Computed values

When Y$_2$ScZn [P4mm, No. 99] is calculated with DFT (PBEsol), the mean density of states in a window of roughly ±0.2 eV centred on E$_F$ is 1.232 states/eV per atom, the average Fermi velocity is 2.130 10⁵ m/s, the Hill shear modulus is 29.98 GPa, the VRH Young's modulus is 75.61 GPa, the elastic stiffness constant C$_{11}$ is 89.53 GPa and the elastic stiffness constant C$_{12}$ is 30.62 GPa.
We ran BLYP on MoNi$_5$ [Cmmm, No. 65] and found that its mean density of states in a window of roughly ±0.2 eV centred on E$_F$ is 0.886 states/eV per atom.
When PbCd$_2$SeTe$_2$ [P3m1, No. 156] (lattice parameters set to PbGe$_2$SeTe$_2$ values) is calculated with vdW-DF2, the mean density of states in a window of roughly ±0.2 eV centred on E$_F$ is 0.138 states/eV per atom.
We ran DFT (PBEsol) on NbRuC [P3m1] and found that its mean density of states in a window of roughly ±0.2 eV centred on E$_F$ is 0.739 states/eV per atom, its average Fermi velocity is 3.892 10⁵ m/s, its Hill shear modulus is 63.11 GPa, its VRH Young's modulus is 174.3 GPa, its elastic stiffness constant C$_{11}$ is 339.7 GPa and its elastic stiffness constant C$_{12}$ is 221.1 GPa.
We ran r²SCAN+SOC on Hf$_2$V$_2$CN$_3$ [P4/mmm, No. 123] and found that its mean density of states in a window of roughly ±0.2 eV centred on E$_F$ is 0.346 states/eV per atom and its largest single-atom μ$_{orb}$ (magnitude) is 0.010 Bohr magnetons.
We ran HSE06 hybrid DFT on NiRh$_5$ [P-6m2, No. 187] and found that its mean density of states in a window of roughly ±0.2 eV centred on E$_F$ is 0.635 states/eV per atom, its spin polarization near E$_F$ is -18.68 % and its largest atomic spin magnetic moment is 1.457 Bohr magnetons.
We ran HSE06 hybrid DFT on WNi4 [I4/m] and found that its mean density of states in a window of roughly ±0.2 eV centred on E$_F$ is 0.515 states/eV per atom.
When IrGe [P6$_3$/mmc, No. 194] (lattice parameters set to IrSn values) is calculated with MS1, the mean density of states in a window of roughly ±0.2 eV centred on E$_F$ is 0.547 states/eV per atom and the average Fermi velocity is 5.688 10⁵ m/s.
When VSn [R-3m, No. 166] (lattice parameters set to SiSn values) is calculated with DFT (PBEsol), the mean density of states in a window of roughly ±0.2 eV centred on E$_F$ is 1.378 states/eV per atom, the spin polarization near E$_F$ is 21.46 % and the largest atomic spin magnetic moment is 2.192 Bohr magnetons.
We ran HSE06 hybrid DFT on Mg$_2$ScSn [P4/mmm, No. 123] and found that its mean density of states in a window of roughly ±0.2 eV centred on E$_F$ is 0.292 states/eV per atom, its average Fermi velocity is 8.075 10⁵ m/s, its Hill shear modulus is 46.21 GPa, its VRH Young's modulus is 110.5 GPa, its elastic stiffness constant C$_{11}$ is 114.7 GPa and its elastic stiffness constant C$_{12}$ is 49.00 GPa.
When Sn4SSe2Te [R3m] (on the lattice of Ge4SSe2Te) is calculated with optB88-vdW, the mean density of states in a window of roughly ±0.2 eV centred on E$_F$ is 0.145 states/eV per atom.
When Cu3Au-type PdAu$_3$ is calculated with SCAN (remark: doubtful), the mean density of states in a window of roughly ±0.2 eV centred on E$_F$ is 0.301 states/eV per atom and the average Fermi velocity is 8.734 10⁵ m/s.
We ran PBEsol+SOC on InGaPSb [P3m1, No. 156] (biaxially strained by -1% in the (0001) plane) and found that its mean density of states in a window of roughly ±0.2 eV centred on E$_F$ is 0.160 states/eV per atom and its average Fermi velocity is 3.427 10⁵ m/s.
We ran DFT-LDA on ZrTiZn [I4mm, No. 107] (lattice parameters set to ZrTiAg values) and found that its mean density of states in a window of roughly ±0.2 eV centred on E$_F$ is 1.331 states/eV per atom and its average Fermi velocity is 2.351 10⁵ m/s.
When Ga$_3$Al$_2$N$_4$Sb [R3m, No. 160] is calculated with r2SCAN meta-GGA (remark: doubtful), the mean density of states in a window of roughly ±0.2 eV centred on E$_F$ is 0.128 states/eV per atom.
When Hf$_2$AlSiGe [Imm2, No. 44] is calculated with DFT (PBEsol), the mean density of states in a window of roughly ±0.2 eV centred on E$_F$ is 0.374 states/eV per atom, the Hill shear modulus is 79.70 GPa, the VRH Young's modulus is 200.6 GPa, the VRH Poisson's ratio is 0.258, the speed of sound (longitudinal, polycrystalline) is 5.066 km s⁻¹ and the transverse elastic wave velocity in the polycrystal is 2.893 km s⁻¹.